First-principles data

GaTiY2N (No. 123); r²SCAN; unscreened plasma frequency: 2.00 eV; square root of the mean-square Fermi velocity: 2.89 ×10⁵ m/s; bulk resistivity × electron mean free path: 37.5 ×10⁻¹⁶ Ω m²; plasma frequency along the direction where it is lowest: 1.86 eV; largest principal value of ωp: 2.26 eV; ρ × λ (best axis): 29.9 ×10⁻¹⁶ Ω m²
Zn2NiSc3 (No. 123); r²SCAN; average volume per atom: 17.5 A^3/atom